Computed values

harmonic transition-state theory on RPBE//rev-vdW-DF2 gives the reaction Pt(CH3)(CO)2* → Pt(CO)2* + CH3* on Si-terminated PtSi(011) (axes b < a < c) a log10 of the rate constant of the forward reaction in s⁻¹ at 200 °C of 11.1, a log10 of the rate constant of the forward reaction in s⁻¹ at 300 °C of 11.4, a log10 of the rate constant of the forward reaction in s⁻¹ at 400 °C of 11.6 and a log10 k<sub>b</sub> (s⁻¹ per site, unit coverages) at 300 °C of -3.7.